When Cd5Se4Te (Cm) is calculated with GGA-PBEsol, the unit-cell parameter a is 7.549 Å, the cell length b is 21.82 Å and the cell parameter along the c axis is 4.364 Å.

When hcp Cu (P63/mmc) is calculated with SCAN, the density of states N(E) averaged over approximately EF ± 0.2 eV is 0.320 states/eV per atom and the average electron speed at the Fermi level is 10.06 10⁵ m/s.

When a freestanding sheet of CrI3 is calculated with vdW-DF2, the ionization potential is 5.68 eV.

When a bromine-on-sulfur substitution in ordered MoS0.5Se1.5 (P3m1) (1 out of 4) is calculated with r²SCAN+D3(BJ), the unit-cell parameter a is 3.285 Å, the cell parameter along the c axis is 12.90 Å, the average distance from the dopant site to its 3 nearest neighbors is 2.641 Å and the lattice volume change on a per-atom basis is 1.627 %.

When FeAlF5(1 0 0) surface (Immm) (5.4 Å thin film) is calculated with GGA-PBE, the ionization potential is 4.49 eV.

When Hf2ZrNi3Al3 (Amm2) is calculated with GGA-PBEsol, the mass density is 8.488 g cm⁻³, the mean NN distance is 2.542 Å, the unit-cell parameter a is 3.428 Å, the cell length b is 11.84 Å, the cell parameter along the c axis is 6.799 Å and the average distance d_avg from Zr to the 11 nearest atoms is 2.844 Å.

When InGaZnO4(11-20) surface (R3m) (8.4 Å thin film) is calculated with HSE06@PBE, the computed band gap Eg is 2.93 eV. Measurements on bulk InGaZnO4 (phase not stated) find a band gap of 3.4 eV.

When HfTa4C5(1 0 0) surface (C2/m) (9.1 Å thin film) is calculated with r²SCAN (remark: doubtful: it includes the strain energy of another functional's geometry), the E_surf is 3.76 J/m2.